First-principles data

We ran r2SCAN+rVV10 on a C atom (bonded to 3 H and C; 1.8 Å above the adsorbate-free surface's top heavy atom; one of 2 alike) of intact adsorbed GaEt3 on β-Si3N4(0001) with 6.0 OH and 6.0 NH per nm² (coverage 0.67 per nm²) (remark: the surface is metastable, as it has a lower form) and found that its shortest bond length C-H is 1.09 Å, its longest bond length C-H is 1.10 Å and its bond length C-C is 1.53 Å.

When a C atom (bonded to 3 H and Si; one of 3 alike) of intact adsorbed SiMe3(OH) on bare Ir(111) (coverage 0.98 per nm²) is calculated with r2SCAN+rVV10, the shortest bond length C-H is 1.09 Å, the longest bond length C-H is 1.10 Å, the bond length C-Si is 1.85 Å and the height above the adsorbate-free surface's top heavy atom is 3.5 Å.